DFT results

* AgNiFeF6 (P-31c): r²SCAN+U gap slope with pressure -89.1 meV/GPa, calculated gap slope with log volume 4.29 eV, calculated least direct gap slope with log volume 4.60 eV, log moment slope with log volume 0.04, hydrostatic bulk modulus 48.1 GPa
* Bi₂Ba₅O₂ (#123): r²SCAN+rVV10 gap slope with pressure -22.3 meV/GPa, calculated gap slope with log volume 0.90 eV, calculated least direct gap slope with log volume 0.90 eV, hydrostatic bulk modulus 40.3 GPa
* Ti₂SrF₁₀ (#15): DFT (r2SCAN) gap slope with pressure 43.2 meV/GPa, calculated gap slope with log volume -2.35 eV, calculated least direct gap slope with log volume -2.55 eV, hydrostatic bulk modulus 54.4 GPa
* BiBa₃As (#14): r²SCAN+rVV10 gap slope with pressure -8.4 meV/GPa, calculated gap slope with log volume 0.19 eV, calculated least direct gap slope with log volume -0.29 eV, hydrostatic bulk modulus 22.5 GPa
* SrF₃ (#11): DFT (r2SCAN) gap slope with pressure -12.3 meV/GPa, calculated gap slope with log volume 0.80 eV, calculated least direct gap slope with log volume 0.35 eV, log moment slope with log volume 0.32, hydrostatic bulk modulus 64.7 GPa
* C₁₀H₈Ag₃ClN₂O₄S₂ (#15): r²SCAN+rVV10 gap slope with pressure -73.3 meV/GPa, calculated gap slope with log volume 1.51 eV, calculated least direct gap slope with log volume 1.48 eV, hydrostatic bulk modulus 20.6 GPa
* CuMg2(PO4)2 (P-1): DFT (r2SCAN) gap slope with pressure 13.1 meV/GPa, calculated gap slope with log volume -1.13 eV, calculated least direct gap slope with log volume -2.40 eV, log moment slope with log volume 0.04, hydrostatic bulk modulus 86.7 GPa
* Mn4In4Se5S5 (Cm): r²SCAN+rVV10 gap slope with pressure 23.1 meV/GPa, calculated gap slope with log volume -0.89 eV, calculated least direct gap slope with log volume -0.90 eV, log moment slope with log volume 0.08, hydrostatic bulk modulus 38.4 GPa
* VAgCaO₄ (#11): DFT (r2SCAN) gap slope with pressure -98.5 meV/GPa, calculated gap slope with log volume 2.48 eV, calculated least direct gap slope with log volume 1.78 eV, hydrostatic bulk modulus 25.1 GPa
* Ta₃NdO₉ (#11): DFT (r2SCAN) (remark: 4f levels left out) gap slope with pressure 33.8 meV/GPa, calculated gap slope with log volume -4.93 eV, hydrostatic bulk modulus 146 GPa
* SrSeO₃ (#62): DFT (r2SCAN) gap slope with pressure -7.0 meV/GPa, calculated gap slope with log volume 0.39 eV, calculated least direct gap slope with log volume 0.61 eV, hydrostatic bulk modulus 55.4 GPa
* CsSbCl₄F₂ (#84): r²SCAN+rVV10 gap slope with pressure -66.7 meV/GPa, calculated gap slope with log volume 0.65 eV, calculated least direct gap slope with log volume 0.65 eV, hydrostatic bulk modulus 9.8 GPa